Simulation summary

DFT-PBEsol run on tetragonal LaSc2In3 (space group P4/mmm, tetragonal) finished: density of states within about 0.4 eV of the Fermi level = 0.755 states/eV per atom
TM run on orthorhombic SrSiO3 (space group Pna2_1, orthorhombic), Sb_{Si} center, 1 of 8 replaced finished: net spin moment of the cell = 1 μB, largest spin moment on one atom = 0.243 μB
hybrid DFT (HSE06) run on orthorhombic TiGe (space group Cmcm, orthorhombic), (001) facet, slab thickness = 12.8 Å finished: density of states within about 0.2 eV of the Fermi level = 0.312 states/eV per atom
vdW-DF2 run on tetragonal AgCd2AlS4 (space group I-42m, tetragonal), (100) facet, slab thickness = 14.3 Å (remark: doubtful: it includes the strain energy of another functional's geometry) finished: surface energy = 0.69 J/m²
MACE-MPA-0 (machine-learned potential) run on orthorhombic Pb3Se2S (space group Cmcm, orthorhombic) finished: formation energy = -0.52 eV per atom
DFT (r2SCAN) run on CrB-type ScGa, (100) facet, slab thickness = 11.9 Å finished: surface energy = 1.65 J/m²
DFT-PBEsol run on tetragonal Rh3Si (space group I4/mcm, tetragonal), (101) facet, slab thickness = 10.8 Å finished: work function = 4.97 eV
hybrid DFT (HSE06) run on cubic CaIn5O8 (space group F-43m, cubic), V_{Ca}^0 center, 56 atoms/cell finished: density of states within about 0.4 eV of the Fermi level = 0.032 states/eV per atom
DFT-PBEsol run on orthorhombic Ba2Cu2CoO2SeS (space group Cmmm, orthorhombic) finished: volume = 16.9 Å³ per atom
DFT-PBEsol run on monoclinic Pd3AgTe (space group P2_1/m, monoclinic), (010) facet, slab thickness = 7.1 Å finished: work function = 4.83 eV
hybrid DFT (HSE06) run on monoclinic Be2Sn2PAs3 (space group C2, monoclinic), Pb_{Sn} center, 10% Pb substitution finished: computed widest gap near the Fermi level = 1.218 eV, computed gap between filled and empty levels = 1.218 eV
DFT (LDA) run on trigonal Hf2SnS4Se2 (space group P-3m1, trigonal), Te_{Se} center, 1 of 8 replaced finished: computed gap between filled and empty levels = 0.116 eV